r²SCAN predicts that monoclinic Au3Sn2Si in C2/c, monoclinic has a volume of 22.8 Å³/atom.
r²SCAN predicts that orthorhombic Zr2TiN in Immm, orthorhombic has a bulk modulus of 148 GPa.
r²SCAN gives triclinic SrY2Si3O10 in P-1, triclinic an elastic constant (C24) of 2.3 GPa, an elastic constant (C25) of 7.4 GPa, an elastic constant (C26) of -2.4 GPa, an elastic constant (C34) of 18.1 GPa, an elastic constant (C35) of -7.6 GPa and an elastic constant (C36) of -12.4 GPa.
r2SCAN+U predicts that KVO(PO4) in P212121 has a formation energy of -2.56 eV/atom.
r²SCAN gives LaPd2PtSi in P4mm (remark: metallic, and in good metals electrons carry most of the heat) a bulk over shear modulus of 3.20, a longitudinal sound speed of 4.31 km/s, a transverse sound speed of 2.02 km/s, a mean sound speed of 2.28 km/s, a Debye temperature of 255 K and a minimum lattice thermal conductivity of 0.66 W/(m K).
r²SCAN gives MgNiAl5 in P4/mmm a unscreened plasma energy of free electrons of 6.33 eV, a least unscreened plasma energy over polarisations of 5.87 eV, a lowest plasmon of 15.74 eV, a plasmonic quality −ε1/ε2 at 633 nm of 0.51, a sunlight absorbed by an opaque piece of 28 % and a daylight through a 10 nm film of 13 %.
r²SCAN predicts that rhombohedral Y2Co15Al2 in R-3m, rhombohedral has a resistivity times mean free path along worst axis of 16.4 ×10⁻¹⁶ Ω m² and a spin polarisation of current of 70 %.
r²SCAN gives orthorhombic RbPO3 in Pnma, orthorhombic an electrons per atom (filled shells, Rb 4p) of 6.0, a band centre from the valence band top (filled shells, Rb 4p) of -8.10 eV, an electrons per atom (filled shells, P 3p) of 1.2, a band centre from the valence band top (filled shells, P 3p) of -5.32 eV, an electrons per atom (filled shells, O 2p) of 5.1 and a band centre from the valence band top (filled shells, O 2p) of -2.56 eV.
r2SCAN+U+rVV10 shifted to the HSE06 gap gives monoclinic NaWBr6 in C2/c, monoclinic a refractive index at 589 nm (at 13° from a) of 1.90, a refractive index at 589 nm (at 14° from c) of 2.28 and a refractive index at 589 nm (along b) of 2.15.
r2SCAN+rVV10 gives orthorhombic Ag2InSnS4 in Pmn21, orthorhombic a mean Bader charge (Ag) of 0.42 e, a mean Bader charge (In) of 1.29 e, a mean Bader charge (Sn) of 1.32 e and a mean Bader charge (S) of -0.86 e.
r2SCAN+rVV10 predicts that monoclinic Rb3U2PuTe6 in C2/m, monoclinic has a mean Bader charge (Rb) of 0.78 e, a mean Bader charge (U) of 1.74 e, a mean Bader charge (Pu) of 1.58 e and a mean Bader charge (Te) of -1.23 e.
r²SCAN gives tetragonal Ti5In4 in I4/mmm, tetragonal (remark: With all its spins parallel, the crystal lies 4.6 meV per spin above this order in r2SCAN, which is far less than in the model. So its spins don't follow the model, and none of these values can be relied on) a Curie Weiss temperature of -320 K.
r²SCAN gives NbMoSi in Pnma a wavelength (dip in reflectance) of 410 nm and a reflectance (dip in reflectance) of 49 %.
r²SCAN predicts that V12RuSi3 in Pmmm has a bulk modulus of 215 GPa.
r2SCAN shifted to the HSE06 gap predicts that K2MnRh2S6 in C2/m has a refractive index at long wavelengths of 2.99, an electronic permittivity of 8.96, a refractive index at 589 nm of 3.14, a birefringence at long wavelengths of 0.727, a birefringence at 589 nm of 1.131 and an onset of direct absorption at 1 per μm of 1.66 eV.
r²SCAN gives Li2AmSiO4 in I-42m an electron mass (in the ab plane) of 0.49 m_e and an electron mass (along c) of 0.56 m_e.